r²SCAN+rVV10 predicts that Pm-3m RuAl(111) on P63/mmc Na3As(0001) has a shortest nearest-neighbor distance across the interface of 2.37 Å and an interface dipole Δ of 3.00 eV. r²SCAN+rVV10 predicts that pentatantalum trisilicide (110)/RbErO₂(10-14) has a shortest nearest-neighbor distance across the interface of 2.05 Å and an interface dipole Δ of 4.19 eV. r²SCAN+rVV10 gives silver(100)/strontium orthotitanate (001) a shortest nearest-neighbor distance across the interface of 2.58 Å and an interface dipole Δ of 1.88 eV. r²SCAN+rVV10 gives lithium(100)/Ca₃SnO(100), lattice match 2 a shortest nearest-neighbor distance across the interface of 1.90 Å and an interface dipole Δ of 1.50 eV. r²SCAN+rVV10 gives MnIr(110)/beryllium telluride (110) a shortest nearest-neighbor distance across the interface of 2.23 Å and an interface dipole Δ of 0.393 eV. r²SCAN+rVV10 gives titanium monoboride (101)/dysprosium chloride (001) a shortest nearest-neighbor distance across the interface of 2.36 Å and an interface dipole Δ of -0.168 eV. r²SCAN+rVV10 predicts that vanadium nitride (100)/magnesium aluminate (100) has a shortest nearest-neighbor distance across the interface of 1.91 Å.